Computed values

## 3-atom platinum cluster on the (111) surface of silicon, each top Si atom capped by one H, putative global minimum, including any reaction with the surface
rev-vdW-DF2 results
remark: the same calculation in r2SCAN+rVV10 missed its lab check; it reacts with the surface, and a lower structure may well be missing
excess energy per atom relative to the bulk metal: 0.76 eV

## 5-atom cobalt nucleus on the surface of monolayer MoTe$_{2}$, most favorable adsorption geometry found, cluster unreacted with the surface
rev-vdW-DF2 results
remark: the same calculation in r2SCAN+rVV10 missed its lab check; an atom lies within the surface; rests on an intact structure that is metastable against reacting with the surface
excess energy per atom relative to the bulk metal: 1.90 eV
mean adsorption energy per atom relative to free atoms (positive = exothermic): 3.27 eV

## Ru_5 on hydroxylated monoclinic HfO$_{2}$($\bar{1}$11), terminal OH density 2.3 nm⁻², bridging OH density 2.3 nm⁻², most favorable adsorption geometry found, cluster unreacted with the surface
r2SCAN+rVV10 results
remark: this method missed its lab check; rests on an intact structure that is metastable against reacting with the surface
excess energy per atom relative to the bulk metal: 2.67 eV
mean adsorption energy per atom relative to free atoms (positive = exothermic): 4.00 eV
E$_{frag}$ (3 + 2 atoms, fragments adsorbed): 3.44 eV

## Co_3 cluster on the clean m-WO$_{3}$(001) surface, most favorable adsorption geometry found, cluster unreacted with the surface
rev-vdW-DF2 results
remark: the same calculation in r2SCAN+rVV10 missed its lab check; may include a change of the surface itself
excess energy per atom relative to the bulk metal: 1.52 eV
mean adsorption energy per atom relative to free atoms (positive = exothermic): 3.65 eV